When CdZn3O4 in Pm is calculated with r2SCAN, the volume is 13 Å³/atom.
When Zn₂SSe in P3m1, #156 is calculated with PBE, the calculated band gap is 1.6 eV.
We ran PBEsol on Si7C4Ge3 in Imm2 and found that its density of states within about 0.4 eV of the Fermi level is 0.166 states/eV per atom.
We ran r2SCAN on CaSbAsO6 in P312 and found that its energy of formation is -2.0 eV/atom.
We ran PBE on NaNO₂ (sodium nitrite) in Imm2, #44 and found that its calculated smallest direct gap is 2.620 eV. Measurements on NaNO2 (Imm2) find an optical gap of 3.14 eV (293 K).
We ran PBEsol on InGa₄As₄Sb in R3m, #160 and found that its energy of formation is -0.2 eV/atom.
We ran LDA on the (0001) surface of hexagonal germania (5.6 Å film) and found that its calculated smallest direct gap is 2.010 eV. Experimentally, bulk GeO2 (hexagonal, quartz type, P3121) has a band gap of 6.6 eV.
When C substituting for As (next to 1 Ga and 3 In) in CuPt-ordered InGaAs2 in R3m (1 in 14) is calculated with PBE, the calculated gap between filled and empty levels is 0.000 eV.